## Ag<sub>6</sub>SbBr<sub>12</sub> (No. 148)
r2SCAN+rVV10 results
DOS-weighted average of E − E<sub>F</sub> over occupied Br 4p states: -2.53 eV

## In3Te (Pmmn)
r2SCAN+rVV10 results
mean atomic volume: 28.2 Å3/atom

## Mg2IrAg (Fm-3m), 193Ir Mössbauer spectrum
r²SCAN results
isomeric shift of iridium referred to Ir metal: 0.38 mm/s
quadrupolar splitting for Ir: 0.00 mm/s

## Cs3Dy3HfS8 (R-3m)
r2SCAN+rVV10 results
electron effective mass: 0.55 m₀